Calculated properties

| Crystal | Case | Method | Remark | Principal value of A(⁶⁹Ga) closest to zero [MHz] | Middle principal value of A(⁶⁹Ga) by magnitude [MHz] | Largest-magnitude principal value of the ⁶⁹Ga hyperfine tensor [MHz] |
|---|---|---|---|---|---|---|
| gallium nitride | Mo$_\text{Ga}$, charge +1, spin 1, about C3v symmetry, nucleus: Ga with 4 N at 1.93 to 1.98 Å, 3.24 Å from the atom with the most spin, mean of 6 alike | HSE06 | the isotropic part lacks core polarization | 38.4 | 38.5 | 45.8 |
| β-gallium oxide | (In$_\text{Ga}$ + Ca$_\text{Ga}$) complex, charge +1, spin 1, on the Ga site with 6 O at a mean 2.00 Å and the Ga site with 6 O at a mean 2.00 Å, about C1 symmetry, nucleus: Ga with 6 O at 1.93 to 2.07 Å, 5.26 Å from the atom with the most spin | HSE06 | the isotropic part lacks core polarization | -21.8 | -22.3 | -23.0 |
| gallium arsenide | Mn$_\text{Ga}$, charge -1, spin 5/2, about Td symmetry, nucleus: Ga with 4 As at 2.42 to 2.47 Å, 4.02 Å from the atom with the most spin, mean of 12 alike | HSE06 | the isotropic part lacks core polarization | 11.9 | 12.1 | 13.7 |